{"formula": "BiSc2SbO8", "sg": "Cm", "case": "(010) surface", "xc": "r2SCAN+rVV10", "ionization potential (semilocal DFT) [eV]": 7.78, "electron affinity Eea calculated with a semilocal XC functional [eV]": 6.89}
{"formula": "hexagonal V5Ge3", "sg": "P6_3/mcm", "xc": "r2SCAN meta-GGA", "largest atomic magnetic moment [μB]": 1.47, "saturation magnetization [T]": 0.17, "modulus of the electron spin polarization P(EF) [%]": 20}
{"formula": "tetragonal silver bifluoride", "sg": "I4/mcm", "case": "Ag-site Cd", "xc": "the study of a defect (r2SCAN, against HSE06's band edges)", "defect formation energy at mid-gap under the most favorable growth conditions [eV]": 0.37}
{"formula": "hexagonal IrLi", "sg": "P-6m2", "xc": "r2SCAN+rVV10", "crystal density [g/cm³]": 12.59, "cohesive energy (E_coh) [eV per atom]": 4.81, "DOS at the Fermi level [per eV per atom]": 0.53}